crystal  symmetry  method  result
orthorhombic ordered Cd$_{0.5}$Zn$_{0.5}$Se  Pnma  r²SCAN+rVV10  energy above hull 85 meV/atom; cohesive energy 2.80 eV/atom; density 5.74 g/cm³
orthorhombic ZrMoAl  Imma  DFT (r2SCAN)  bulk modulus 154 GPa